Computed values

crystal	symmetry	functional	bulk modulus [GPa]	lab value
Mo5WTiTa	P42/mmc	DFT (PBEsol)	256	-
SnAl2Sr2BaO9	P-3m1	MACE-MPA-0 (machine-learned potential)	148	-
Mo2ZrO8	P-3m1	HSE06+D3	34	Mo2ZrO8 (ε): bulk modulus = 74 GPa
Al6CoFe5	Cmmm	PET-OMat-S (machine-learned potential)	168	-